First-principles data

formula  space group  case  method  quadrupole coupling eQVzz/h of ²⁷Al [MHz]  net spin on the atom (in its Voronoi cell) [electrons]
aluminum nitride  -  nearest-neighbor Si_{Al}–Nᵢ pair, charge +1, spin 1/2, about Cs symmetry, nucleus: Al with 5 N at 1.85 to 2.20 Å, 2.2 Å from the atom with the most spin, mean of 2 alike  PBEsol on HSE06 geometries  12.0  0.021
alpha-aluminum oxide  R-3c  Co_{Al}, charge -2, spin 1, about C3 symmetry, nucleus: Al with 6 O at 1.77 to 2.02 Å, 3.18 Å from the atom with the most spin, mean of 3 alike  PBEsol on HSE06 geometries  -6.01  0.000